rSCAN run on Mg5Zn2Se7 in Immm finished: CBM effective mass = 0.40 m_0
PBE+D3(BJ)+U run on CaCu2O2 in I41/amd, -0.8% uniaxial strain along [110] finished: computed lowest direct bandgap = 2.180 eV